DFT results

| Crystal | Method | Remark | Result |
|---|---|---|---|
| film of orthorhombic SrNbO3(100) on tetragonal SnO2(100) | r²SCAN+rVV10 | this method failed a lab check: work of separation | work of separation 3.31 J/m² |
| film of α2-Ti3Al(0001) on cubic NiAl(110) | r²SCAN+rVV10 | - | work of separation 3.82 J/m²; shortest distance across 2.48 Å; contact potential -0.580 eV |